First-principles data

crystal	symmetry	system	method	H2O adsorption energy with the functional used in this calculation [eV]
Cu3TiO4	C2/m	(10-1)-oriented surface	r²SCAN	-0.61
AgCr2F7	P-1	(10-1)-oriented surface	r²SCAN	-1.98